{"compound": "monoclinic YScIn2N4", "space_group": "#12", "system": "substitutional lutetium on the scandium site (LuSc), 1 in 4", "method": "r2SCAN+rVV10+SOC", "remark": "doubtful: it includes the strain energy of another functional's geometry", "substitution energy [eV]": 0.02}
{"compound": "hexagonal SrNi2Al9", "space_group": "#191", "system": "substitutional copper on the nickel site (CuNi), 1 in 12", "method": "BEEF-vdW", "substitution energy [eV]": 1.63}
{"compound": "Al2SiS", "space_group": "I-42d", "system": "Se substituting for S, 25% Se", "method": "DD-r2SCANH", "computed widest gap near the Fermi level [eV]": 1.918, "computed gap between filled and empty levels [eV]": 1.918}
{"compound": "monoclinic magnesium ferrite (MgFe2O4)", "space_group": "#10", "method": "DFT (PBEsol)", "remark": "doubtful: a label or description may not fit the structure that was computed", "largest spin moment on one atom [μB]": 3.232, "experiment": "MgFe2O4 (spinel, Fd-3m): ordered moment 2.48 μB (for Fe, Fe3+ on octahedral B site, 14 mol% Mg on A sites, neutron diffraction)"}
{"compound": "tetragonal V2Ir3Al", "space_group": "#123", "method": "HSE06 hybrid DFT", "density of states within about 0.4 eV of the Fermi level [states/eV per atom]": 0.561}
{"compound": "monoclinic Zn8SeTe7", "space_group": "#8", "system": "neutral vacancy on the tellurium sublattice (VTe) (site 2 of 5), 32-atom cell", "method": "r2SCAN meta-GGA", "computed widest gap near the Fermi level [eV]": 1.472, "computed gap between filled and empty levels [eV]": 1.472}
{"compound": "trigonal MgCd2ZnSe4", "space_group": "#156", "system": "(11-20) surface plane, 10.5 Å film", "method": "HISS", "computed band gap [eV]": 3.01}
{"compound": "orthorhombic BaInAs", "space_group": "#62", "system": "substitutional phosphorus on the arsenic site (PAs), 12.5% P", "method": "vdW-DF2", "density of states within about 0.4 eV of the Fermi level [states/eV per atom]": 0.185}
{"compound": "cubic MgZrRhCu", "space_group": "#216", "method": "DFT (PBEsol)", "density of states within about 0.4 eV of the Fermi level [states/eV per atom]": 0.708}
{"compound": "monoclinic zinc sulfide (ZnS)", "space_group": "#8", "system": "substitutional cobalt on the zinc site (CoZn) (site 2 of 5), 1 in 15", "method": "HSE06 hybrid DFT", "lattice constant a [Å]": 6.638, "lattice constant b [Å]": 3.833, "lattice constant c [Å]": 15.84, "mean distance from the doped site to its 4 nearest neighbours [Å]": 2.335, "change in volume per atom [%]": -0.133}
{"compound": "rhombohedral InSbTe2", "space_group": "#166", "system": "(10-10) surface plane, 5.1 Å film", "method": "SCAN+rVV10", "computed band gap [eV]": 0.00}
{"compound": "CsHg2GaTe4", "space_group": "I222", "method": "r2SCAN+rVV10", "computed widest gap near the Fermi level [eV]": 1.319, "computed gap between filled and empty levels [eV]": 1.319}
{"compound": "hexagonal Ti4ZnInN2", "space_group": "#187", "system": "neutral vacancy on the indium sublattice (VIn), 32-atom cell", "method": "DFT (PBEsol)", "density of states within about 0.4 eV of the Fermi level [states/eV per atom]": 0.592}
{"compound": "tetragonal YScAs", "space_group": "#129", "system": "(100) surface plane, 4.1 Å film", "method": "r2SCAN meta-GGA", "surface energy [J/m²]": 1.19}
{"compound": "monoclinic BaAs2P", "space_group": "#12", "method": "DFT (PBEsol)", "volume [Å³ per atom]": 25.9}
{"compound": "orthorhombic Zr3CoGe2", "space_group": "#62", "system": "(001) surface plane, 10.4 Å film", "method": "HSE12", "remark": "doubtful: it includes the strain energy of another functional's geometry", "surface energy [J/m²]": 1.92}